DFT results

Formula; Space group; Case; Theory; Remark; Isotropic hf interaction constant a of ⁶⁹Ga [MHz]; b(⁶⁹Ga) (axial hf term, A∥ = a + 2b) [MHz]
zinc-blende gallium monoarsenide; F-43m, cubic; C_As-V_As, charge -1, spin 1/2, about C1 symmetry, nucleus: Ga with 4 As at 2.45 to 2.46 Å, 4.14 Å from the atom with the most spin; r2SCAN on HSE06 geometries; "this charge is never the stable one; the isotropic part lacks core polarization; in a test radical the isotropic part was over 25% off the all-electron value"; 149; 6.47
monoclinic gallium sesquioxide; -; Fe_Ga-Sn_Ga, charge +1, spin 5/2, on the Ga site with 6 O at a mean 2.00 Å and the Ga site with 6 O at a mean 2.00 Å, about C1 symmetry, nucleus: Ga with 4 O at 1.83 to 1.86 Å, 3.26 Å from the atom with the most spin; DD-PBE0 on HSE06 geometries; the isotropic part lacks core polarization; 4.76; 0.78
wurtzite GaN; P63mc; Fe on Ga's site next to P on N's site, charge -1, spin 2, about Cs symmetry, nucleus: Ga with 3 N at 1.95 Å and 1 P at 2.20 Å, 3.75 Å from the atom with the most spin; DD-PBE0 on HSE06 geometries; the isotropic part lacks core polarization; -7.95; 0.23
zinc-blende gallium monophosphide; F-43m, cubic; Ti_Ga center, charge -1, spin 1, about Td symmetry, nucleus: Ga with 4 P at 2.33 to 2.37 Å, 3.87 Å from the atom with the most spin, mean of 12 alike; PBEsol on HSE06 geometries; the isotropic part lacks core polarization; 88.6; 1.18
InGaZnO4; P2/m; Ga on Zn's site next to Li on Zn's site, Ga and Zn ordered in rows, charge +1, spin 1/2, about C1 symmetry, nucleus: Ga with 5 O at 1.87 to 2.12 Å, 1.92 Å from the atom with the most spin; r2SCAN on HSE06 geometries; "the isotropic part lacks core polarization; in a test radical the isotropic part was over 25% off the all-electron value"; -78.7; -1.46
diamond-cubic germanium; -; Ga_Ge-S_Ge, at the measured lattice, charge 0, spin 1/2, about C3v symmetry, nucleus: Ga with 3 Ge at 2.43 Å and 1 S at 2.52 Å, part of the defect, 4.03 Å from the atom with the most spin; r2SCAN on HSE06 geometries; "the cell is far too small for this state; sensitive to the k-mesh; the isotropic part lacks core polarization; in a test radical the isotropic part was over 25% off the all-electron value"; 22.0; 2.00
wurtzite aluminium nitride; -; C_N-Ga_Al, charge 0, spin 1/2, about C1 symmetry, nucleus: Ga with 1 C at 1.93 Å and 3 N at 1.95 to 1.96 Å, part of the defect, 1.93 Å from the atom with the most spin; r2SCAN on HSE06 geometries; "the isotropic part lacks core polarization; in a test radical the isotropic part was over 25% off the all-electron value"; -102; 2.43